Simulation summary

Q: What does LAK + Boltzmann transport with a constant mean free path give for hexagonal ZrBe2 (P6/mmm, hexagonal) (r2SCAN lattice parameters and atomic positions) (remark: the same calculation in r2SCAN missed its lab check; the lattice has imaginary phonons at 295 K in one or more functionals)?
A: The apparent carrier concentration from the magnitude of the mean Hall coefficient at 295 K is 4.23 ×10²² cm⁻³ and the 295 K Hall mobility per nm of MFP is 1.54 cm² V⁻¹ s⁻¹.

Task: estimate the rev-vdW-DF2 result for the reaction SiOC(CH3)(CHC(CH3)(O))* → acac* + Si* on Si-terminated MnP-type RhSi(011) (axes b < a < c) (acac: acetylacetonate).
Answer: oxygen-silicon distance in the activated complex (bond being broken) 2.29 Å, transition-state imaginary-mode wavenumber with immobile slab atoms, sign dropped 69 1/cm, net adsorbate charge at the transition state from Bader analysis -0.34 e and zero-point vibrational energy correction to the forward reaction barrier -0.02 eV

Q: What does DD-PBE0 give for amorphous indium zinc oxide (In:Zn = 1:1 in atomic ratio) with interstitial oxygen (at a site where it rests at charge 0 as a peroxide ion, with O bonded to Zn at 1.94 Å, In at 2.22 Å, Zn at 2.38 Å, and O bonded to Zn at 1.95 Å, In at 2.28 Å, Zn at 2.47 Å) (remark: a learned potential made the glass; not checked against measurements, and a related check on crystals missed; a single hole may be bound too weakly; one site in one model)?
A: The (-1/0) acceptor level below the conduction band is 0.29 eV, the (-2/-1) double acceptor level below the conduction band is 1.31 eV, the (-1/0) acceptor level above the valence band is 2.37 eV and the (-2/-1) double acceptor level above the valence band is 1.35 eV.

Q: What does a mean-field microkinetic model on r2SCAN+rVV10//rev-vdW-DF2 (worse than guessing on published processes) give for thermal ALD of CoSi2 on Si-terminated CoSi2(111) from Co(acac)2, then SiH2Cl2 (doses: 10 Pa for 2 s then 100 Pa for 10 s, with 5 s purges, acac: acetylacetonate) (remark: this model missed its lab check; growth from the precursor alone may be false; the model has no sink for the precursor's carbon, so any that stays limits growth; the precursor may be bound too weakly, as this method favours another spin; saturation is unsure, as dense layers rebuild the surface; no growth of CoSi2, with solid SiO2 favoured; that may be false, as this functional puts deposition too far uphill)?
A: The net Co growth per cycle at 100 °C is 0.00 atoms/nm² and the net Si growth per cycle at 100 °C is 0.00 atoms/nm².

Q: What does r2SCAN-D4/SMD//B3LYP-D4 give for the aqueous reaction H2O + H16GeSi9 (SMILES [SiH2]1[SiH]2[SiH2][SiH]3[SiH2][SiH]1[SiH2][SiH]([SiH2]2)[GeH2]3) → H18GeOSi9 (SMILES O[SiH]1[SiH2][SiH]2[SiH2][SiH]([GeH3])[SiH2][SiH]([SiH2]1)[SiH2]2) (undissociated molecules at 1 mol/L in pure water, no explicit solvent) (remark: checked against only a few measurements)?
A: The reaction Gibbs energy ΔrG at 25 °C is -9.1 kJ/mol.

Task: estimate the rev-vdW-DF2 result for ScCl3 on the Al/Sc-terminated (111) surface of Al3Sc.
Answer: zero-point energy change on adsorption (ΔZPE) 0.02 eV, net QTAIM charge on the adsorbate -0.62 e, work-function difference between the surface with and without the adsorbate, one adsorbate per 1.16 nm² 0.31 eV and highest harmonic vibrational frequency of the adsorbate 288 1/cm

Q: What does transition-state theory on optB88-vdW//r2SCAN+rVV10 give for the reaction TaCl5 → TaCl4* + Cl* at a full inhibitor layer of (dimethylamino)trimethylsilane (bound by SiMe3(NMe2) → SiC5H14N* + ½ H2; 2.0 per nm²) on bare W(110) slab (1.48 nm² periodic slab, gas held at 10 Pa) (remark: not checked against measurements; from a constrained structure, not a true saddle; the inhibitors move aside, over an unknown barrier; the top may be a constrained point on the way into the layer; with estimated vibrations)?
A: The log10(r_net / s⁻¹) per site at 250 °C, competing reactions neglected is 3.4, the log10(r_net / s⁻¹) per site at 400 °C, competing reactions neglected is 2.5 and the log10(r_net / s⁻¹) per site at 550 °C, competing reactions neglected is 2.0.

Q: What does HSE06-D3(BJ)//r2SCAN+rVV10 with a CCSD(T) cluster correction give for the reaction Si-H* + SnCl4 → Si-Cl* + SnHCl3 on H/Si(100)-(2×1) at one H per dimer atom (cell footprint 1.18 nm²) (remark: r2SCAN+rVV10 missed its lab check on barriers)?
A: The apparent barrier (transition state vs. separated reactants) is 0.75 eV.

Q: What does rev-vdW-DF2 on r2SCAN+rVV10 geometries give for one CO molecule in organosilicate glass (SiCOH) with CH3/Si = 1 (Si22C22O33H66 model) (lowest-energy solute site in one amorphous cell, centred 2.43 Å from the nearest atom of the solute-free host, minimum solute–host separation r(O–H) = 2.67 Å) (remark: not checked against measurements; the glass is a bond-switching model)?
A: The incorporation energy E_inc (free-gas reference, negative means bound) is -0.21 eV.

Task: estimate the HSE06 on r2SCAN+rVV10 geometries result for tetragonal (P42/nmc) Hf0.5Zr0.5O2 doped with 6.25 at.% Ce (cation basis) (in-plane cell vectors of the polar phase's (111) plane scaled by +3% biaxial strain, own orientation of lowest energy, one special quasi-random Hf15Zr15Ce2O64 cell) (remark: the same calculation in r2SCAN+rVV10 missed its lab check; the tetragonal cell is distorted, and is tetragonal only on average).
Answer: relative energy (polar Pca2_1 film = 0) 3.6 meV per formula unit

Task: estimate the scalar-relativistic Hartree-Fock result for the Zn + Cd system (two neutral atoms in free space) (for the lowest-energy unrestricted determinant found) (remark: unlike r2SCAN's).
Answer: difference between the numbers of majority- and minority-spin electrons at 0.45 Å 2, difference between the numbers of majority- and minority-spin electrons at 1 Å 4, difference between the numbers of majority- and minority-spin electrons at 1.5 Å 2, difference between the numbers of majority- and minority-spin electrons at 1.6 Å 2 and difference between the numbers of majority- and minority-spin electrons at 1.8 Å 2

Q: What does LAK give for cubic LiMg2Ga (Fm-3m, cubic) (r2SCAN lattice parameters and atomic positions)?
A: The ballistic-limit conductance per cross-sectional area, current crossing the (001) plane is 0.355 ×10¹⁵ S/m², the ballistic-limit conductance per cross-sectional area, current crossing the (110) plane is 0.358 ×10¹⁵ S/m² and the ballistic-limit conductance per cross-sectional area, current crossing the (111) plane is 0.356 ×10¹⁵ S/m².

Task: estimate the B3LYP-D4/C-PCM result for the first transition state in the aqueous oxidation of the Ge-Si bond of GeHF2-SiH3 (a cluster model of SiGe) by H2O2 (3 further explicit waters, etchant at 1 mol/L, multistep oxidation; at this point: Si-O forms and H transfer).
Answer: interatomic distance r(Ge-Si) for the bond to the departing group 2.583 Å and absolute value of the imaginary frequency 502 1/cm

Q: What does one-shot HSE06 on r2SCAN+rVV10 orbitals and geometries give for a free-standing (010) slab of polar orthorhombic (Pca21) HfO2 with 6 cation layers (polar axis ∥ c, double-sided H2O adsorption at 2 per 26 Å² per face) (remark: not checked against measurements; sensitive to the arrangement of H)?
A: The IE shift vs. bare film (from bulk Ev, avg. of both faces) is -0.59 eV.

Task: estimate the r2SCAN result for a barium dopant on a gallium site (Ba_Ga) in wurtzite gallium nitride (remark: this charge state isn't settled).
Answer: Ba–N nearest-neighbour bond length for charge +1 2.39 Å and off-center distance of the Ba dopant, charge state +1 0.16 Å

Q: What does r2SCAN give for nitrogen incorporated in place of oxygen in an amorphous oxide of In, Ga and Zn in the atomic ratio 2:1:3 (O site, d(O–Zn) = 1.94, 1.97 Å and d(O–In) = 2.12, 2.27 Å in the defect-free cell, EF = E_CBM, chemical potentials from ½N2 and ½O2) (remark: a learned potential made the glass; not checked against measurements, and a related check on crystals missed; a single hole may be bound too weakly; one site in one model)?
A: The E_f (q = 0) is 4.72 eV.